## Nb3GeO8 [P4/mmm]
r²SCAN results
elastic modulus C44: 26.52 GPa
Voigt-Reuss-Hill Poisson ratio ν_VRH: 0.317

## FePd [R-3m]
EAM (force field) results
elastic modulus C44: 45.99 GPa
Voigt-Reuss-Hill Poisson ratio ν_VRH: 0.361
vL (polycrystal): 4.888 km s⁻¹
polycrystalline transverse sound velocity: 2.282 km s⁻¹
Debye characteristic temperature from elastic data: 323.0 K

## TlGaPAs [R3m]
PET-MAD-S 1.6 (machine-learned potential) results
elastic modulus C44: 25.94 GPa
Voigt-Reuss-Hill Poisson ratio ν_VRH: 0.289
vL (polycrystal): 3.927 km s⁻¹
polycrystalline transverse sound velocity: 2.139 km s⁻¹
Debye characteristic temperature from elastic data: 242.1 K

## TiMo2 [I4/mmm]
EAM (force field) results
elastic modulus C44: 103.5 GPa
Voigt-Reuss-Hill Poisson ratio ν_VRH: 0.294
vL (polycrystal): 6.320 km s⁻¹
polycrystalline transverse sound velocity: 3.413 km s⁻¹
Debye characteristic temperature from elastic data: 449.3 K

## TiNiCuGa [P4mm]
MACE-MPA-0 (machine-learned potential) results
elastic modulus C44: 55.50 GPa
Voigt-Reuss-Hill Poisson ratio ν_VRH: 0.376

## WGa2 [P63/mmc]
MACE-MPA-0 (machine-learned potential) results
elastic modulus C44: 83.65 GPa
Voigt-Reuss-Hill Poisson ratio ν_VRH: 0.393

## KYS2 [R-3m], lattice parameters set to KBiS2 values
MACE-MPA-0+D3(BJ) (machine-learned potential) results
elastic modulus C44: 24.12 GPa
Voigt-Reuss-Hill Poisson ratio ν_VRH: 0.205
vL (polycrystal): 4.836 km s⁻¹
polycrystalline transverse sound velocity: 2.947 km s⁻¹
Debye characteristic temperature from elastic data: 324.5 K

## fluorite-type AuIn2
optB88-vdW results
elastic modulus C44: 16.26 GPa
Voigt-Reuss-Hill Poisson ratio ν_VRH: 0.363
vL (polycrystal): 2.796 km s⁻¹
polycrystalline transverse sound velocity: 1.297 km s⁻¹
Debye characteristic temperature from elastic data: 148.7 K
lab value: Debye temperature = 187 K (CaF2 type, calorimetric, from 1.4-4.2 K heat capacity, low-temperature calorimetry)

## Ru4CSi3 [R3]
PBEsol results
elastic modulus C44: 88.53 GPa
Voigt-Reuss-Hill Poisson ratio ν_VRH: 0.300
vL (polycrystal): 6.608 km s⁻¹
polycrystalline transverse sound velocity: 3.529 km s⁻¹
Debye characteristic temperature from elastic data: 507.9 K

## Ge3P4 [P63/m]
PET-OMAD-S (machine-learned potential) results
elastic modulus C44: 22.70 GPa
Voigt-Reuss-Hill Poisson ratio ν_VRH: 0.314
vL (polycrystal): 4.635 km s⁻¹
polycrystalline transverse sound velocity: 2.412 km s⁻¹
Debye characteristic temperature from elastic data: 283.6 K

## Cs2PbSnCl6 [P4/m]
PET-OMat-S+D3(BJ) (machine-learned potential) results
elastic modulus C44: 6.30 GPa

## MgSn5O6 [P4mm]
MACE-MPA-0+D3(BJ) (machine-learned potential) results
elastic modulus C44: 10.86 GPa
Voigt-Reuss-Hill Poisson ratio ν_VRH: 0.332

## YInN2 [P4/mmm], lattice parameters set to YScN2 values
PET-OMat-S (machine-learned potential) results
elastic modulus C44: 99.85 GPa

## HgZnSe2 [P3m1]
MACE-MPA-0+D3(BJ) (machine-learned potential) results
elastic modulus C44: 11.44 GPa
Voigt-Reuss-Hill Poisson ratio ν_VRH: 0.373
vL (polycrystal): 3.279 km s⁻¹
polycrystalline transverse sound velocity: 1.474 km s⁻¹
Debye characteristic temperature from elastic data: 167.0 K

## NbSi4C5 [P3m1]
PET-MAD-S 1.6 (machine-learned potential) results
elastic modulus C44: 84.90 GPa

## Nb2NiCo3 [P63/mmc]
PET-OMat-S (machine-learned potential) results
elastic modulus C44: 51.94 GPa
Voigt-Reuss-Hill Poisson ratio ν_VRH: 0.327
vL (polycrystal): 5.706 km s⁻¹
polycrystalline transverse sound velocity: 2.896 km s⁻¹
Debye characteristic temperature from elastic data: 413.4 K

## LiNbCl3 [P63/mmc]
SevenNet-l3i5 (machine-learned potential) results
elastic modulus C44: 3.64 GPa

## BeCdSi2P4 [I-4]
PET-OMat-S (machine-learned potential) results
elastic modulus C44: 64.84 GPa
Voigt-Reuss-Hill Poisson ratio ν_VRH: 0.247
vL (polycrystal): 6.760 km s⁻¹
polycrystalline transverse sound velocity: 3.917 km s⁻¹
Debye characteristic temperature from elastic data: 483.6 K

## Cu2TiWO6 [R-3]
PET-MAD-S 1.6 (machine-learned potential) results
elastic modulus C44: 96.73 GPa
Voigt-Reuss-Hill Poisson ratio ν_VRH: 0.329
vL (polycrystal): 6.663 km s⁻¹
polycrystalline transverse sound velocity: 3.361 km s⁻¹
Debye characteristic temperature from elastic data: 514.1 K

## CaTiO2Te [P3m1]
MACE-MPA-0 (machine-learned potential) results
elastic modulus C44: 48.00 GPa
Voigt-Reuss-Hill Poisson ratio ν_VRH: 0.352
vL (polycrystal): 4.750 km s⁻¹
polycrystalline transverse sound velocity: 2.268 km s⁻¹
Debye characteristic temperature from elastic data: 297.6 K

## InGaAl3N5 [R3m]
MACE-MPA-0 (machine-learned potential) results
elastic modulus C44: 74.85 GPa
Voigt-Reuss-Hill Poisson ratio ν_VRH: 0.277
hardness (Vickers, empirical estimate): 13.77 GPa
vL (polycrystal): 7.911 km s⁻¹
polycrystalline transverse sound velocity: 4.396 km s⁻¹
Debye characteristic temperature from elastic data: 640.2 K

## TiSi5N8 [I-4]
PET-MAD-S 1.6 (machine-learned potential) results
elastic modulus C44: 157.9 GPa
Voigt-Reuss-Hill Poisson ratio ν_VRH: 0.302

## LiYS2 [R-3m]
PET-MAD-S 1.6 (machine-learned potential) results
elastic modulus C44: 22.12 GPa
Voigt-Reuss-Hill Poisson ratio ν_VRH: 0.238
vL (polycrystal): 5.348 km s⁻¹
polycrystalline transverse sound velocity: 3.135 km s⁻¹
Debye characteristic temperature from elastic data: 378.6 K

## Cd2HgZn3Te6 [P3m1]
MACE-MPA-0+D3(BJ) (machine-learned potential) results
elastic modulus C44: 11.67 GPa